| Formula | Space group | Theory | Energy of mixing from InAl2As2P and InGa2As2P in the P3m1 structure [meV/atom] |
|---|---|---|---|
| In2AlGa3As4P2 | Cm | hybrid DFT (HSE06) | -2.700 |